tetragonal Ba7 O11 Rh2 (I4/mmm, #139) | r²SCAN | ΔE$_{f}$: -2.33 eV per atom
monoclinic Co1 K2 Mo3 O11 (C2/c, #15) | r2SCAN+U | volume: 12.2 Å3/atom
tetragonal Mn4 Ni1 Pd1 Rh2 (I4/mmm, #139) | r²SCAN | volume: 13.9 Å3/atom
trigonal Bi1 Ca1 Mn2 Sn1 (P3m1, #156) | r²SCAN | ΔE$_{f}$: -0.28 eV per atom